Crystal; Space group; Case; Method; Remark; Result
asymmetric Σ17 61.9° (1 -5 5)/(-7 -1 1) GB in fluorite-type CoSi2 with interstitial C; -; site ranked 56 of 107 by stability with a machine-learned interatomic potential (1 = most stable), 0.99 solute atoms/nm²; r²SCAN; may depend on the cell's size; "shortest C-Si distance 1.80 Å; Voronoi volume of the C solute 9.6 Å³"
C on the Si sublattice at the (011) twin in C54 TiSi2; -; 0.88 solute atoms per nm², axes named a < b < c; r²SCAN; -; "shortest C-Si distance 1.92 Å; shortest C-Ti distance 2.40 Å; Bader charge of the C solute -1.86 e; expansion normal to the boundary, relative to the clean one -0.05 Å"
RuSi; Pm-3m; C_i migration, at the top of the highest barrier on the 3D diffusion pathway, 3 Si and 2 Ru neighboring C; r²SCAN; -; "shortest C-Si distance 1.76 Å; shortest C-Ru distance 1.91 Å; distance of C from the nearest ideal Si site 1.40 Å; length of C's hop 2.06 Å"